Relaxed structures from a DFT study of interstitial O near the interface of Hf0.5Zr0.5O2/SiO2 on Si(001)

They can include metastable forms and reference structures, such as a clean host or a free molecule. Learned potentials proposed many of the starting structures, and made any amorphous part.

A periodic cell (H4Hf17O131Si122Zr16, charge -1, net moment 1 μB), relaxed in r2SCAN:
290
Lattice="10.8885 0 0 0 10.8885 0 1.0861 -0.355 38.0228" pbc="T T T"
O 2.854 2.753 0.124
O 8.319 8.135 0.175
Si 4.037 3.874 0.281
Si 9.467 9.287 0.255
Si 1.6 1.748 0.418
Si 2.013 7.069 0.383
Si 4.108 9.408 0.407
Si 7.211 6.988 0.493
Si 7.518 1.816 0.571
Si 9.19 3.598 0.594
Si 0.247 8.17 1.536
Si 2.837 0.072 1.608
Si 5.679 2.803 1.644
Si 8.495 0.04 1.711
Si 3.039 5.484 1.719
Si 5.64 8.218 1.731
Si 0.109 2.788 1.846
Si 8.322 5.407 1.789
Si 4.277 1.403 2.971
Si 9.791 6.819 2.994
Si 1.534 9.556 2.991
Si 7.039 9.597 3.038
Si 6.932 4.129 3.146
Si 1.567 4.182 3.065
Si 4.35 6.831 3.122
Si 9.791 1.32 3.188
Si 5.636 0.053 4.377
Si 8.351 2.734 4.43
Si 2.934 2.764 4.371
Si 0.223 5.517 4.436
Si 2.917 8.216 4.378
Si 8.409 8.194 4.363
Si 0.264 -0.025 4.486
Si 5.653 5.493 4.522
Si 1.61 1.4 5.782
Si 6.984 1.394 5.775
Si 4.258 4.111 5.792
Si 9.734 4.12 5.763
Si 1.573 6.877 5.779
Si 7.058 6.865 5.793
Si 9.74 9.528 5.789
Si 4.286 9.572 5.756
Si 8.366 0.031 7.105
Si 0.21 2.754 7.12
Si 5.639 2.761 7.135
Si 2.918 5.502 7.125
Si 8.396 5.485 7.148
Si 5.661 8.219 7.128
Si 2.954 0.048 7.155
Si 0.21 8.193 7.163
Si 4.31 1.412 8.521
Si 9.721 1.387 8.478
Si 1.557 4.147 8.468
Si 7.01 4.118 8.484
Si 4.295 6.842 8.491
Si 9.735 6.847 8.529
Si 1.573 9.566 8.503
Si 7.026 9.581 8.486
Si 11.059 0.01 9.846
Si 8.355 2.746 9.846
Si 2.929 2.812 9.823
Si 5.666 5.484 9.849
Si 5.691 0.048 9.857
Si 11.097 5.477 9.857
Si 2.95 8.215 9.863
Si 8.368 8.233 9.871
Si 1.542 1.427 11.1
Si 4.298 4.147 11.223
Si 9.716 4.11 11.184
Si 1.561 6.856 11.204
Si 6.994 6.874 11.212
Si 4.365 9.559 11.21
Si 7.036 1.379 11.262
Si 9.694 9.583 11.293
Si 2.957 0.108 12.402
Si 11.034 2.682 12.495
Si 8.373 5.514 12.525
Si 5.628 2.73 12.58
Si 2.982 5.572 12.564
Si 11.081 8.186 12.601
Si 8.368 0.069 12.729
Si 5.684 8.198 12.665
Si 1.579 4.093 13.673
Si 1.632 9.648 13.747
Si 7.009 4.133 13.83
Si 4.276 1.335 13.929
Si 9.724 6.806 13.989
Si 4.24 6.93 14.038
Si 9.68 1.504 14.065
Si 7.028 9.557 14.13
Si 2.632 2.559 15.061
Si 11.048 5.212 15.098
Si 0.507 0.264 15.158
Si 3.269 8.785 15.193
Si 5.095 10.414 15.226
Si 8.602 3.397 15.48
Si 8.217 7.925 15.47
O 1.58 1.425 15.594
O 10.15 3.977 15.727
Si 6.567 5.422 15.73
O 6.868 7.026 15.703
H 0.96 5.911 16.135
O 3.059 3.351 16.422
O 7.902 4.732 16.381
H 5.352 -0.033 16.628
O 8.153 2.238 16.579
O 11.202 10.299 16.564
O 2.477 8.662 16.664
O 5.325 5.239 16.777
O 8.888 8.095 16.982
Si 1.284 9.389 17.508
Si 2.583 3.397 17.963
O 10.081 5.936 18.017
Si 7.866 2.692 18.101
O 1.063 3.975 18.102
Si 5.328 4.56 18.234
Si 9.798 7.518 18.2
O 11.219 8.291 18.223
O 6.373 3.328 18.283
O 2.674 1.914 18.587
O 9.22 3.485 18.612
O 3.788 4.247 18.672
Si 10.503 4.504 18.654
O 1.996 10.261 18.681
O 7.676 1.359 18.979
O 5.945 5.561 19.363
Si 2.075 0.755 19.513
O 9.042 7.738 19.661
O 11.446 1.226 19.899
O 6.699 10.034 20.029
O 10.77 4.769 20.235
Si 7.588 0.493 20.308
O 9.153 0.155 20.637
O 2.939 0.583 20.873
Si 6.399 5.164 20.862
Si 10.438 0.982 21.11
O 7.853 4.539 21.16
Si 9.24 7.979 21.253
Hf 6.032 8.755 21.338
O 5.316 4.113 21.503
O 6.38 6.635 21.574
O 10.417 8.937 21.63
O 7.066 1.219 21.652
O 3.302 5.726 21.735
Zr 9.774 4.447 21.832
O 10.086 2.376 21.942
O 4.176 8.208 21.966
O 9.385 6.58 22.124
O 7.892 8.546 22.078
O 2.858 3.125 22.208
O 1.583 7.642 22.222
Si 3.92 4.325 22.252
O 11.164 0.275 22.385
Si 3.054 7.147 22.444
O 5.466 10.227 22.611
Hf 3.142 1.02 22.78
O 11.339 4.776 23.2
Zr 0.73 9.201 23.175
O 2.632 9.945 23.322
Zr 7.626 6.602 23.379
Hf 6.607 0.837 23.544
O 4.898 1.892 23.593
O 1.642 1.8 23.826
O 3.879 4.54 23.918
O 6.493 4.976 23.884
Hf 10.476 1.529 23.991
O 8.448 1.935 24.038
O 8.895 4.848 23.996
O 3.375 7.156 24.117
O 5.912 7.579 24.124
Hf 1.878 3.808 24.24
Zr 4.479 9.172 24.176
Zr 10.464 5.999 24.799
O 11.513 7.808 24.75
O 10.652 10.608 24.799
O 8.761 7.438 24.853
O 6.282 10.135 24.927
Hf 5.068 5.897 25.049
O 3.743 0.293 25.146
Zr 7.553 3.584 25.079
O 11.011 3.054 25.32
O 1.423 5.447 25.537
O 6.598 1.662 25.566
Zr 4.556 2.184 25.763
O 2.724 2.999 25.989
O 5.618 4 26.009
Hf 2.185 7.292 26.088
O 3.74 8.734 26.104
O 6.733 6.254 26.385
O 3.8 6.01 26.589
O 8.654 9.724 26.594
O 9.811 5.969 26.682
Hf 8.33 7.56 26.85
Hf 10.558 10.415 26.85
Zr 6.857 10.621 26.804
O 1.482 0.76 26.935
O 1.297 9.099 26.947
O 8.025 3.722 26.987
Zr 3.056 10.449 26.98
O 9.954 1.441 27.125
Hf 0.949 2.699 27.222
O 4.739 0.881 27.416
O 6.536 8.783 27.631
Zr 6.518 4.902 27.96
O 1.915 6.847 28.125
O 9.982 7.9 28.12
O 7.306 1.116 28.247
O 10.413 3.897 28.281
O 2.252 3.741 28.416
Hf 8.902 2.481 28.47
O 4.913 3.651 28.532
Zr 3.383 5.443 28.581
O 8.046 6.152 28.627
Hf 9.976 5.836 28.838
O 5.234 6.388 28.939
O 10.625 10.312 28.946
O 2.794 9.676 28.975
Zr 0.843 8.489 29.07
Zr 5.623 1.859 29.271
O 0.92 1.84 29.442
O 7.311 3.44 29.484
Hf 5.793 8.315 29.467
O 5.43 10.452 29.731
O 3.741 1.475 29.969
O 11.089 6.904 30.217
Hf 2.361 2.929 30.296
O 9.265 1.853 30.368
O 2.92 5.068 30.475
O 7.4 8.186 30.461
Hf 3.63 10.34 30.609
Zr 10.895 0.463 30.681
O 9.554 4.657 30.813
O 4.437 8.452 30.986
O 0.914 9.339 30.994
O 5.844 2.496 31.334
Zr 7.925 3.23 31.497
O 1.984 0.841 31.693
O 1.048 3.657 31.736
Si 10.58 4.487 32.04
Si 7.722 8.393 32.029
O 3.494 3.332 32.174
O 7.083 4.944 32.155
Hf 11.174 7.84 32.237
O 2.405 7.193 32.347
O 9.182 7.832 32.298
O 9.888 0.098 32.405
O 7.475 9.942 32.398
Si 4.84 2.577 32.614
Zr 2.518 5.154 32.573
O 7.795 1.69 32.734
O 11.229 5.791 32.724
O 3.226 9.818 32.787
O 6.513 7.59 32.857
Si 8.407 0.233 33.031
O 4.291 1.089 32.998
Hf 4.07 7.936 33.042
Si 2.771 0.457 33.087
O 9.757 3.582 33.148
O 4.743 5.935 33.055
Si 6.39 5.937 33.19
O 5.45 3.313 33.935
O 11.21 8.715 34.015
O 1.942 0.766 34.403
O 2.441 5.209 34.534
O 7.205 5.826 34.597
O 8.242 0.053 34.651
Si 9.986 3.432 34.809
O 3.421 7.627 34.904
O 11.514 2.874 35.136
O 8.79 2.503 35.333
O 9.271 7.466 35.32
O 3.488 2.547 35.404
O 9.649 4.908 35.364
Si 1.962 1.951 35.523
Si 5.115 2.807 35.466
Si 2.45 6.473 35.546
Si 10.762 8.149 35.45
O 6.196 1.577 35.621
Si 8.502 6.059 35.562
Si 7.807 1.243 35.657
O 11.83 6.994 35.83
O 5.442 3.83 36.692
O 10.811 9.247 36.675
O 1.87 1.275 36.99
O 2.883 5.907 37.004
O 7.879 6.004 37.059
O 8.164 0.793 37.153
H 5.836 9.622 37.213
H 10.759 3.655 37.283
O 4.11 7.918 37.952

A periodic cell (H4Hf17O131Si122Zr16, charge -2), relaxed in r2SCAN:
290
Lattice="10.8885 0 0 0 10.8885 0 1.0861 -0.355 38.0228" pbc="T T T"
O 2.875 2.72 0.176
O 8.342 8.102 0.232
Si 4.045 3.857 0.294
Si 9.476 9.269 0.266
Si 1.607 1.727 0.429
Si 2.023 7.048 0.378
Si 4.136 9.382 0.432
Si 7.219 6.964 0.513
Si 7.525 1.794 0.569
Si 9.206 3.571 0.615
Si 0.266 8.15 1.545
Si 2.853 0.046 1.622
Si 8.505 0.018 1.721
Si 5.697 2.783 1.661
Si 3.046 5.461 1.729
Si 8.335 5.376 1.81
Si 5.661 8.19 1.765
Si 0.124 2.757 1.871
Si 4.303 1.37 2.985
Si 9.818 6.787 3.005
Si 1.562 9.52 3.007
Si 1.59 4.148 3.084
Si 4.369 6.791 3.139
Si 7.067 9.566 3.062
Si 9.81 1.282 3.205
Si 6.957 4.092 3.172
Si 5.662 0.018 4.397
Si 2.962 2.728 4.389
Si 2.944 8.177 4.397
Si 8.44 8.156 4.382
Si 8.381 2.692 4.454
Si 0.247 5.48 4.453
Si 5.677 5.456 4.546
Si 0.29 10.824 4.502
Si 7.019 1.346 5.799
Si 1.643 1.356 5.801
Si 4.289 4.066 5.817
Si 9.771 4.074 5.787
Si 1.609 6.83 5.796
Si 7.095 6.821 5.817
Si 4.322 9.525 5.776
Si 9.777 9.482 5.81
Si 8.406 -0.02 7.131
Si 0.253 2.71 7.149
Si 2.99 -0.001 7.172
Si 5.676 2.714 7.153
Si 8.432 5.43 7.175
Si 2.952 5.458 7.153
Si 0.249 8.141 7.178
Si 5.702 8.174 7.154
Si 9.761 1.34 8.501
Si 4.36 1.355 8.535
Si 1.607 4.094 8.507
Si 7.044 4.06 8.515
Si 4.343 6.788 8.518
Si 9.792 6.781 8.548
Si 1.616 9.506 8.517
Si 7.077 9.523 8.52
Si 3.005 2.76 9.847
Si 5.746 0.006 9.882
Si 11.103 -0.049 9.853
Si 8.389 2.687 9.879
Si 5.704 5.421 9.888
Si 11.141 5.415 9.904
Si 8.419 8.146 9.889
Si 2.999 8.162 9.882
Si 1.614 1.359 11.086
Si 9.728 4.06 11.227
Si 1.632 6.79 11.234
Si 7.062 6.781 11.25
Si 4.419 9.516 11.217
Si 7.072 1.332 11.318
Si 4.375 4.065 11.29
Si 9.751 9.498 11.288
Si 3.039 0.082 12.411
Si 11.105 2.621 12.449
Si 8.403 5.435 12.636
Si 3.016 5.469 12.604
Si 11.153 8.132 12.604
Si 5.759 8.156 12.643
Si 8.372 -0.082 12.718
Si 5.731 2.702 12.706
Si 1.571 4.013 13.714
Si 1.741 9.577 13.711
Si 9.839 1.27 13.938
Si 4.326 1.289 13.988
Si 9.808 6.779 14.009
Si 4.337 6.861 14.016
Si 7.079 4.082 14.091
Si 7.069 9.436 14.204
Si 2.647 2.508 15.104
Si 11.023 5.139 15.148
Si 0.626 0.121 15.154
Si 8.801 2.898 15.235
Si 3.334 8.681 15.162
Si 5.132 10.34 15.261
Si 5.9 5.741 15.358
O 1.603 1.35 15.6
Si 8.325 7.81 15.558
O 9.945 3.995 15.653
O 7.109 6.748 15.79
H 0.987 5.733 16.192
O 2.987 3.395 16.41
O 8.26 2.111 16.55
O 11.277 10.122 16.502
O 2.491 8.42 16.557
H 5.391 -0.139 16.669
O 5.109 5.446 16.745
O 8.982 8.063 17.029
Si 1.379 9.226 17.464
O 6.328 3.39 17.654
O 10.127 5.844 17.884
Si 7.803 2.759 17.985
Si 2.55 3.378 17.992
Si 5.303 4.558 18.09
O 1.062 3.981 18.185
O 11.326 8.19 18.242
Si 9.905 7.387 18.251
O 8.968 3.777 18.398
O 2.255 10.151 18.443
O 2.704 1.849 18.451
O 3.817 4.198 18.642
Si 10.47 4.421 18.87
O 7.453 1.612 19.036
O 6.098 5.363 19.248
Si 2.164 0.616 19.349
O 0.632 0.867 19.702
O 9.169 7.72 19.695
O 6.855 10.173 20.064
O 10.489 3.075 20.166
O 10.642 5.407 20.186
Si 7.628 0.706 20.36
O 9.212 0.591 20.631
O 3.081 0.478 20.666
Si 6.371 5.182 20.833
Si 10.552 1.504 20.889
Hf 6.053 8.813 21.238
O 7.842 4.761 21.347
Si 9.317 8.007 21.294
O 5.259 4.167 21.448
O 6.21 6.68 21.435
O 7 1.387 21.684
Zr 9.9 4.484 21.733
O 3.228 5.798 21.687
O 10.284 9.191 21.688
O 2.837 3.122 21.792
O 4.168 8.293 21.937
O 7.863 8.432 21.987
Si 3.804 4.34 22.117
O 1.575 7.84 22.113
O 11.514 0.639 22.203
O 10.022 2.467 22.282
O 9.536 6.686 22.276
Si 3.01 7.241 22.374
Hf 2.839 1.166 22.506
O 5.671 10.146 22.613
Zr 0.759 9.427 23.08
O 11.36 4.908 23.201
Zr 7.557 6.534 23.216
O 2.708 10.09 23.273
Hf 6.519 0.898 23.526
O 4.696 1.764 23.503
O 3.765 4.466 23.813
O 1.681 2.087 23.901
O 6.407 4.955 23.855
Hf 10.502 1.678 24.035
O 8.851 4.879 23.988
O 3.289 7.186 24.055
O 5.847 7.549 24.057
Zr 4.461 9.207 24.105
O 8.396 1.905 24.198
Hf 1.79 4.024 24.432
O 11.485 7.967 24.646
O 10.706 -0.208 24.717
Zr 10.349 6.197 24.657
O 8.592 7.477 24.764
Hf 4.998 5.913 25.001
O 6.126 10.199 24.971
Zr 7.514 3.617 25.059
O 3.587 0.364 25.28
O 10.936 3.167 25.417
O 6.415 1.75 25.512
Zr 4.388 2.207 25.628
O 1.234 5.615 25.607
O 5.53 4.066 26.022
Hf 2.106 7.415 26.043
O 2.65 3.156 26.135
O 3.682 8.793 26.063
O 6.597 6.347 26.372
O 3.68 6.049 26.532
O 8.593 9.8 26.498
O 9.687 6.094 26.599
Zr 6.801 -0.186 26.782
Hf 8.225 7.621 26.757
Hf 10.503 10.479 26.785
O 1.23 9.17 26.942
O 1.406 0.823 26.979
O 7.932 3.782 26.988
Zr 3.004 10.508 27.007
O 9.871 1.487 27.126
Hf 0.879 2.756 27.283
O 4.661 1.008 27.438
O 6.498 8.88 27.638
Zr 6.407 4.962 27.908
O 1.846 6.953 28.118
O 9.894 7.986 28.078
O 7.223 1.186 28.235
O 10.303 3.973 28.282
Hf 8.809 2.546 28.445
O 2.107 3.875 28.492
O 4.8 3.766 28.584
Zr 3.291 5.546 28.554
O 7.948 6.214 28.587
Hf 9.876 5.929 28.745
O 5.135 6.493 28.905
O 10.554 10.387 28.914
O 2.699 9.708 29.029
Zr 11.631 8.557 29.051
Zr 5.518 1.946 29.209
O 0.862 1.913 29.47
O 7.215 3.496 29.474
Hf 5.748 8.378 29.454
O 5.352 10.49 29.71
O 3.67 1.528 29.997
O 10.966 6.964 30.2
Hf 2.317 3.007 30.306
O 9.177 1.897 30.353
O 2.897 5.159 30.5
O 7.341 8.222 30.484
Hf 3.578 10.388 30.615
Zr 10.817 0.52 30.652
O 9.461 4.677 30.854
O 4.414 8.506 31.02
O 11.68 9.392 30.994
O 5.775 2.54 31.339
Zr 7.841 3.275 31.462
O 1.912 0.879 31.716
O 0.996 3.721 31.737
Si 7.65 8.452 32.046
Si 10.512 4.524 32.05
O 3.434 3.39 32.205
O 7.028 4.987 32.19
Hf 11.088 7.882 32.209
O 9.825 0.155 32.402
O 2.336 7.258 32.358
O 9.106 7.898 32.351
O 7.399 10.006 32.403
Zr 2.451 5.217 32.545
Si 4.78 2.623 32.616
O 11.16 5.84 32.723
O 7.74 1.759 32.761
O 3.171 9.863 32.811
O 6.459 7.645 32.897
Si 8.348 0.295 33.019
O 4.224 1.144 33.029
Hf 4.015 7.985 33.033
Si 2.708 0.5 33.092
O 4.694 5.986 33.086
O 9.752 3.605 33.195
Si 6.338 5.99 33.211
O 5.402 3.341 33.953
O 11.172 8.724 34.028
O 1.901 0.8 34.431
O 2.388 5.239 34.533
O 8.209 0.089 34.649
O 7.162 5.869 34.627
Si 9.966 3.459 34.833
O 3.38 7.667 34.928
O 11.488 2.903 35.208
O 8.779 2.529 35.392
O 9.617 4.929 35.41
O 9.238 7.486 35.372
Si 1.937 1.974 35.549
O 3.462 2.571 35.466
Si 5.088 2.828 35.472
Si 2.421 6.497 35.538
Si 10.738 8.158 35.455
Si 8.466 6.078 35.576
Si 7.787 1.268 35.661
O 6.176 1.606 35.653
O 11.804 7.016 35.879
O 5.426 3.837 36.721
O 10.787 9.255 36.699
O 1.863 1.276 37.021
O 2.871 5.912 37.001
O 7.854 6.008 37.089
O 8.142 0.787 37.162
H 5.879 9.594 37.248
H 10.792 3.654 37.322
O 4.144 7.888 37.987

A periodic cell (H4Hf17O131Si122Zr16), relaxed in r2SCAN:
290
Lattice="10.8885 0 0 0 10.8885 0 1.0861 -0.355 38.0228" pbc="T T T"
O 2.87 2.761 0.136
O 8.338 8.141 0.191
Si 4.05 3.887 0.275
Si 9.481 9.299 0.252
Si 1.612 1.76 0.416
Si 2.031 7.083 0.376
Si 4.13 9.42 0.411
Si 7.225 6.997 0.495
Si 7.534 1.831 0.566
Si 9.209 3.613 0.595
Si 0.269 8.188 1.536
Si 2.857 0.087 1.61
Si 5.7 2.822 1.646
Si 8.514 0.056 1.71
Si 3.06 5.499 1.718
Si 5.661 8.231 1.738
Si 0.128 2.803 1.85
Si 8.341 5.419 1.796
Si 4.301 1.418 2.972
Si 9.816 6.835 2.995
Si 1.559 9.57 2.996
Si 7.064 9.612 3.042
Si 1.591 4.197 3.067
Si 4.373 6.842 3.127
Si 9.813 1.334 3.192
Si 6.956 4.142 3.156
Si 5.663 0.071 4.381
Si 8.381 2.748 4.441
Si 2.963 2.782 4.375
Si 0.249 5.534 4.439
Si 2.944 8.231 4.385
Si 8.438 8.21 4.367
Si 0.291 -0.007 4.492
Si 5.681 5.511 4.534
Si 1.641 1.419 5.789
Si 7.014 1.407 5.785
Si 4.287 4.126 5.803
Si 9.768 4.137 5.774
Si 1.602 6.89 5.785
Si 7.094 6.883 5.806
Si 9.769 9.545 5.795
Si 4.319 9.588 5.763
Si 8.4 0.046 7.118
Si 0.253 2.779 7.135
Si 5.674 2.779 7.144
Si 2.949 5.521 7.138
Si 5.7 8.241 7.14
Si 2.989 0.068 7.162
Si 8.433 5.5 7.166
Si 0.242 8.209 7.166
Si 4.35 1.431 8.531
Si 9.755 1.414 8.481
Si 7.041 4.134 8.503
Si 1.601 4.167 8.498
Si 4.334 6.86 8.497
Si 9.782 6.861 8.545
Si 1.608 9.579 8.502
Si 7.065 9.598 8.511
Si 11.096 0.032 9.834
Si 2.994 2.839 9.848
Si 5.736 0.082 9.876
Si 8.394 2.766 9.862
Si 5.693 5.5 9.868
Si 11.143 5.502 9.893
Si 2.994 8.237 9.862
Si 8.404 8.229 9.89
Si 1.599 1.432 11.083
Si 9.733 4.147 11.21
Si 1.633 6.881 11.228
Si 7.027 6.868 11.242
Si 4.398 9.592 11.207
Si 7.069 1.421 11.295
Si 4.364 4.161 11.284
Si 9.744 9.595 11.275
Si 3.017 0.149 12.41
Si 11.107 2.715 12.448
Si 8.388 5.522 12.598
Si 3.022 5.581 12.616
Si 11.155 8.238 12.585
Si 8.368 0.025 12.706
Si 5.727 2.79 12.677
Si 5.718 8.24 12.652
Si 1.6 4.095 13.712
Si 1.708 9.68 13.75
Si 4.33 1.369 13.949
Si 9.804 1.406 13.941
Si 9.784 6.886 13.948
Si 7.061 4.184 14.058
Si 4.296 6.982 14.084
Si 7.039 9.55 14.17
Si 10.994 5.23 15.047
Si 0.599 0.288 15.141
Si 2.697 2.591 15.095
Si 8.752 3.026 15.249
Si 3.287 8.83 15.249
Si 5.925 5.845 15.335
Si 5.122 10.451 15.268
Si 8.305 7.942 15.479
O 1.612 1.482 15.608
O 9.906 4.129 15.651
O 7.133 6.85 15.785
H 0.925 5.849 16.107
O 3.143 3.353 16.465
O 11.23 10.379 16.548
O 8.184 2.218 16.567
H 5.404 0.004 16.665
O 2.448 8.698 16.693
O 5.232 5.469 16.758
O 8.971 8.243 16.962
Si 1.331 9.546 17.543
O 6.139 3.262 17.792
Si 7.513 2.449 18.014
Si 2.635 3.508 17.994
O 1.136 4.134 18.041
O 10.433 6.266 17.978
Si 5.317 4.617 18.112
O 9.179 4.222 18.216
Si 9.86 7.754 18.238
O 11.196 8.642 18.402
Si 10.681 4.82 18.633
O 2.152 10.46 18.586
O 3.801 4.426 18.661
O 2.69 2.103 18.751
O 7.11 1.15 18.85
O 8.69 3.094 19.009
O 6.168 5.353 19.271
Si 2.098 0.856 19.568
O 8.994 7.772 19.635
O 11.433 1.212 19.901
O 6.623 9.875 20.059
Si 7.427 0.396 20.245
O 10.789 4.825 20.224
O 9.056 0.28 20.354
O 2.923 0.599 20.925
Si 6.374 5.136 20.855
Si 10.323 1.006 21.035
Si 9.196 7.996 21.236
O 5.239 4.122 21.447
O 7.802 4.601 21.352
Hf 5.934 8.716 21.448
O 6.266 6.636 21.478
O 10.365 8.979 21.55
O 7.01 1.112 21.627
O 3.219 5.73 21.727
Zr 9.771 4.452 21.833
O 10.007 2.404 21.872
O 4.041 8.223 21.933
O 9.388 6.597 22.091
O 7.851 8.512 22.091
O 2.834 3.118 22.233
Si 3.869 4.342 22.248
O 1.466 7.621 22.242
O 10.928 0.266 22.357
Si 2.949 7.148 22.442
O 5.292 10.286 22.633
Hf 3.153 1.009 22.836
O 11.311 4.767 23.18
Zr 11.516 9.215 23.166
Zr 7.602 6.562 23.303
O 2.514 9.948 23.333
Hf 6.55 0.824 23.557
O 4.894 1.949 23.626
O 1.568 1.771 23.768
O 3.835 4.576 23.906
O 6.448 4.985 23.871
Hf 10.407 1.523 23.965
O 8.381 1.935 23.995
O 8.873 4.825 23.965
O 5.848 7.598 23.995
O 3.302 7.177 24.111
Hf 1.841 3.782 24.226
Zr 4.382 9.182 24.187
Zr 10.42 5.992 24.791
O 8.681 7.394 24.816
O 11.435 7.815 24.752
O 10.6 10.615 24.792
O 6.237 10.123 24.914
Hf 5.028 5.929 25.022
O 3.704 0.302 25.108
Zr 7.507 3.582 25.051
O 10.974 3.05 25.3
O 1.381 5.444 25.517
O 6.575 1.648 25.581
Zr 4.538 2.2 25.798
O 2.687 2.981 25.961
O 5.58 4.012 25.978
Hf 2.127 7.289 26.075
O 3.694 8.736 26.109
O 6.665 6.279 26.366
O 3.756 6.014 26.564
O 8.612 9.713 26.569
O 9.767 5.972 26.667
Hf 8.283 7.555 26.826
Hf 10.511 10.415 26.845
Zr 6.815 10.615 26.799
O 1.438 0.762 26.921
O 1.251 9.102 26.937
O 7.982 3.727 26.958
Zr 3.005 10.452 26.979
O 9.911 1.444 27.115
Hf 0.901 2.7 27.21
O 4.702 0.853 27.405
O 6.5 8.777 27.626
Zr 6.472 4.901 27.933
O 1.869 6.845 28.112
O 9.939 7.899 28.107
O 7.272 1.109 28.242
O 10.37 3.903 28.266
O 2.219 3.737 28.394
Hf 8.857 2.487 28.458
O 4.882 3.617 28.48
Zr 3.336 5.446 28.559
O 7.999 6.156 28.6
Hf 9.931 5.842 28.83
O 5.193 6.375 28.925
O 10.582 10.314 28.937
O 2.752 9.683 28.96
Zr 11.687 8.492 29.061
Zr 5.595 1.85 29.272
O 0.888 1.843 29.431
O 7.273 3.449 29.47
Hf 5.764 8.303 29.463
O 5.397 10.445 29.725
O 3.71 1.473 29.961
O 11.048 6.908 30.208
Hf 2.332 2.931 30.285
O 9.231 1.861 30.353
O 2.894 5.063 30.457
O 7.369 8.183 30.463
Hf 3.594 10.336 30.599
Zr 10.863 0.469 30.673
O 9.524 4.662 30.806
O 4.401 8.446 30.972
O 0.884 9.344 30.982
O 5.816 2.502 31.326
Zr 7.895 3.238 31.489
O 1.955 0.846 31.689
O 1.022 3.664 31.723
Si 10.554 4.492 32.031
Si 7.696 8.401 32.029
O 3.469 3.338 32.168
O 7.064 4.95 32.161
Hf 11.148 7.846 32.231
O 2.382 7.195 32.339
O 9.157 7.845 32.3
O 9.863 0.109 32.398
O 7.45 9.952 32.394
Si 4.814 2.582 32.609
Zr 2.494 5.158 32.565
O 7.77 1.701 32.73
O 11.205 5.797 32.715
O 3.202 9.823 32.776
O 6.488 7.599 32.86
Si 8.382 0.243 33.027
O 4.267 1.095 32.994
Hf 4.049 7.94 33.034
Si 2.748 0.463 33.08
O 9.741 3.587 33.145
O 4.723 5.94 33.056
Si 6.371 5.946 33.195
O 5.433 3.316 33.929
O 11.2 8.715 34.012
O 1.93 0.773 34.404
O 2.42 5.217 34.528
O 8.226 0.064 34.649
O 7.19 5.839 34.603
Si 9.975 3.44 34.804
O 3.402 7.637 34.898
O 11.502 2.881 35.142
O 8.781 2.513 35.336
O 9.26 7.476 35.329
O 3.479 2.558 35.411
O 9.639 4.916 35.361
Si 10.754 8.154 35.45
Si 1.953 1.96 35.523
Si 5.106 2.816 35.462
Si 2.438 6.481 35.541
O 6.188 1.588 35.628
Si 8.492 6.067 35.561
Si 7.798 1.254 35.656
O 11.819 7 35.841
O 5.44 3.842 36.688
O 10.811 9.258 36.673
O 1.873 1.288 36.997
O 2.887 5.924 37.001
O 7.884 6.012 37.068
O 8.162 0.807 37.156
H 5.865 9.636 37.222
H 10.783 3.683 37.29
O 4.135 7.929 37.955
